At the DFT (r2SCAN) level, Eu5Si3H [I422] shows a highest phonon frequency of 873 cm-1.